monoclinic BiGa2AlN4 (Pm, No. 6) was studied in DFT (PBE), where its mean distance from the Bi site to its 4 nearest neighbours equals 2.339 Å.
rhombohedral FeNi2TeO6 (R3, No. 146) was studied in DFT (PBE), where its volume equals 10.9 Å³/atom.